Computed values

wurtzite GaN, Mn–Sn defect pair (Mn(Ga)–Sn(Ga)), spin-5/2 center with charge 0 and roughly C1 symmetry
functional: PBEsol on HSE06 geometries
total spin-up minus spin-down population of the Ga atoms: 0.16 electrons
total spin-up minus spin-down population of the Mn atoms: 4.33 electrons
total spin-up minus spin-down population of the N atoms: 0.49 electrons
total spin-up minus spin-down population of the Sn atoms: 0.02 electrons

β-Ga₂O₃ in C2/m, Mg–Mg defect pair (Mg(Ga)–Mg(Ga)), charge 0, spin 1, on the Ga site with 4 O at a mean 1.84 Å and the Ga site with 6 O at a mean 2.00 Å, about C1 symmetry
functional: DD-PBE0 on HSE06 geometries
total spin-up minus spin-down population of the Ga atoms: -0.04 electrons
total spin-up minus spin-down population of the Mg atoms: -0.01 electrons
total spin-up minus spin-down population of the O atoms: 2.05 electrons